First-principles data

O interstitial in amorphous Ga-Zn-O (Ga:Zn = 1:2), at a site where it rests at charge 0 as a peroxide ion, with O bonded to Zn at 1.96 Å, Ga at 1.98 Å, and O bonded to Ga at 1.89 Å, Zn at 2.08 Å, Fermi level at the conduction band minimum, against ½O2
functional: DD-PBE0
remark: a learned potential made the glass; not checked against measurements, and a related check on crystals missed; a single hole may be bound too weakly; one site in one model
formation energy at charge -1: -0.77 eV